Computed values

r²SCAN gives zinc(II) oxide (ZnO) [Pm-3n, No. 223] a formation energy per atom of -1.53 eV atom⁻¹. When ZnO (wurtzite, P63mc) is measured, the formation enthalpy is -1.803 eV/atom.